Formula; Symmetry; Case; Method; Result
TcPO5; C2/c; -; DFT-r2SCAN; V/N 14.3 A^3/atom
WTeBr9; P21/m; -; r2SCAN+U+rVV10; "effective mass of electrons along the crystallographic b axis 2.0 m₀; electron effective mass at 19° from c* 5.8 m₀; effective mass of electrons at an angle of 19° to the crystallographic a axis 34 m₀"
Pd2CuAl; P4/mmm; -; DFT-r2SCAN; "imaginary part of the dielectric constant due to interband transitions at 0.5 eV 37; imaginary part of the dielectric constant due to interband transitions at 0.75 eV 73; imaginary part of the dielectric constant due to interband transitions at 1 eV 24; imaginary part of the dielectric constant due to interband transitions at 1.25 eV 19; imaginary part of the dielectric constant due to interband transitions at 1.5 eV 16; imaginary part of the dielectric constant due to interband transitions at 2 eV 14"
Cr2BeB2; P4/mbm; -; DFT-r2SCAN; "site-projected magnetic moment of Cr 0.97 Bohr magnetons; site-projected magnetic moment of Be -0.04 Bohr magnetons; site-projected magnetic moment of B -0.06 Bohr magnetons"
KCN4HO5; Cc; -; DFT-r2SCAN; "bulk-to-shear modulus ratio 2.12; longitudinal sound velocity 3.71 km s⁻¹; speed of sound (transverse waves) 2.00 km s⁻¹; Debye velocity 2.23 km s⁻¹; ΘD 289 K; lower limit of lattice thermal conductivity 0.81 W/(m K)"
Y3RuSi3; Pnma; 99Ru nuclear gamma resonance (NGR) spectrum; DFT-r2SCAN; "Ru isomer shift δ (vs. Ru metal) -0.35 mm/s; Ru quadrupole coupling constant -0.13 mm/s; Ru-site Vzz -1.72 ×10²¹ V/m²; Ru quadrupolar asymmetry parameter ηQ 0.82"
Tl3Nd2ErSe6; C2/m; -; r2SCAN+rVV10; "electron effective mass mn* (density of states) 3.2 m₀; NC (300 K) 1.5e+20 cm⁻³; ΔE to next CB 0.18 eV; effective mass of holes 0.28 m₀; density of states effective mass of holes 0.30 m₀; effective density of states in the valence band at 300 K 4.1e+18 cm⁻³"
SrMgAlSn2; I-4m2; -; DFT-r2SCAN; "Sr-site Vzz 2.18 ×10²¹ V/m²; Sr quadrupolar asymmetry parameter ηQ 0.00; unsigned quadrupole coupling constant (QCC) of Sr 16.1 MHz; highest pure quadrupole resonance frequency of strontium 2.68 MHz; Mg-site Vzz -0.18 ×10²¹ V/m²; Mg quadrupolar asymmetry parameter ηQ 0.00"
BaMn2Ru4O11; C2/c; -; r2SCAN+U; "normalized volume derivative of the magnetic moment, (V/M)(dM/dV) 0.94; bulk modulus B 158 GPa"
Zr6SnTe; Pm-3; -; DFT-r2SCAN; "Te 5s orbital occupancy per atom 1.6; mean energy of the filled tellurium 5s states measured from the Fermi level -12.97 eV; Te 5p orbital occupancy per atom 4.2; mean energy of the filled tellurium 5p states measured from the Fermi level -5.05 eV"
Ca3Rh3Zn8; Immm; -; DFT-r2SCAN; "optical dielectric constant (real part, 633 nm) -10; absorptive part ε2 of the complex permittivity for 633 nm light 18"
Rb2ScF5; C2/m; -; DFT-r2SCAN; "bulk-to-shear modulus ratio 1.77; longitudinal sound velocity 4.01 km s⁻¹; speed of sound (transverse waves) 2.28 km s⁻¹; Debye velocity 2.53 km s⁻¹; ΘD 291 K; lower limit of lattice thermal conductivity 0.71 W/(m K)"